{"compound": "the reaction Ru(cymene)(chd)* → Ru(cyclo[CH2CHCHCHCHCH])(cymene)* + H* on Ru(0001) precovered with 5.7 NH per nm²", "system": "1.59 nm² cell, chd: 1,3-cyclohexadiene, cymene: p-cymene", "method": "harmonic transition-state theory on r2SCAN+rVV10//rev-vdW-DF2", "remark": "the same calculation in rev-vdW-DF2 missed its lab check on clean surfaces' barriers; may be too fast, as any rise to the separated fragments isn't counted", "log10 of the forward rate constant in s⁻¹ (200 °C)": 5.0, "log10 of the forward rate constant in s⁻¹ (300 °C)": 6.3, "log10 of the forward rate constant in s⁻¹ (400 °C)": 7.1}
{"compound": "formation of cyclo[CCH(O)CHCHCHCH]* and H* from cyclo[CH(O)CHCHCHCHCH]* on the Mo(111) facet", "method": "harmonic transition-state theory on optB88-vdW//rev-vdW-DF2", "remark": "the same calculation in rev-vdW-DF2 missed its lab check on barriers", "log10 of the forward rate constant in s⁻¹ (200 °C)": 6.6, "log10 of the forward rate constant in s⁻¹ (300 °C)": 7.8, "log10 of the forward rate constant in s⁻¹ (400 °C)": 8.6, "log10 of the backward rate constant in s⁻¹ (300 °C, per site at unit coverages)": 4.9}